First-principles data

Compound  Space group  System  Theory  Result
Fe5Co4Ni  #166  (0001) plane strained biaxially by +0.75%  DFT-PBEsol  max. atomic spin moment m_s 2.700 Bohr magnetons; mean in-plane normal stress in the tension-positive convention 3.312 GPa
TiVO3  #148  -  DFT-PBE  max. atomic spin moment m_s 1.568 Bohr magnetons
KCrO2 (potassium chromite)  #12  -  DFT-PBEsol  max. atomic spin moment m_s 2.340 Bohr magnetons
NaEu2AlP2  #72  -  PBE+U  max. atomic spin moment m_s 6.870 Bohr magnetons